* monoclinic HfO2 [P2_1/c], sulfur on the oxygen site (S(O)), charge +3, spin 1/2, on the O site with 3 Hf at a mean 2.08 Å, about C1 symmetry, nucleus: O with 1 S at 1.70 Å and 3 Hf at 2.21 to 2.33 Å, 1.7 Å from the atom with the most spin: HSE06 (remark: this charge is never the stable one) atomic p spin population ρp (PAW sphere) 0.113 electrons
* alpha-quartz SiO2, silicon–oxygen divacancy (V(Si)–V(O)), charge +1, spin 1/2, about C1 symmetry, nucleus: O with 2 Si at 1.58 to 1.62 Å, 2.39 Å from the atom with the most spin: HSE06 (remark: this charge is never the stable one) atomic p spin population ρp (PAW sphere) 0.035 electrons